r2SCAN meta-GGA predicts that triclinic Ga2MoO5 (P-1, No. 2) has a V/N of 11.3 Å³ per atom.
r²SCAN+rVV10 predicts that monoclinic Cu2PO4 (C2/c, No. 15) has a V/N of 11.2 Å³ per atom.
r2SCAN meta-GGA predicts that tetragonal FeNi2Pt2 (P4/m, No. 83) has a heat of formation of -0.20 eV/atom.
r²SCAN+rVV10 predicts that tetragonal Zn3Fe2Al4Te12 (I-42m, No. 121) has a heat of formation of -0.40 eV/atom.
HSE06 hybrid DFT predicts that K4CdAsP (R3m) has a theoretical smallest direct gap of 1.43 eV and a bandgap calculated with spin–orbit coupling (SOC) of 1.34 eV.
r²SCAN+U+rVV10 predicts that LaVF7 (P21/c) has a crystallographic density Dx of 4.61 g/cm^3 and an energy relative to the most stable decomposition products of 13 meV/atom.
When GdFe5 (P6/mmm) is measured, the saturation moment per atom is 0.833 μB (hexagonal). r2SCAN meta-GGA predicts that CaCu5-type GdFe5 (P6/mmm) has a magnetic moment per atom of 0.85 μB per atom.
r2SCAN meta-GGA predicts that tetragonal ThMn2GeSi (I4mm, No. 107) has a crystallographic density Dx of 8.06 g/cm^3, an energy relative to the most stable decomposition products of 3 meV/atom, an atomisation energy per atom of 4.80 eV/atom and a total density of states (TDOS) at EF of 0.32 per eV per atom.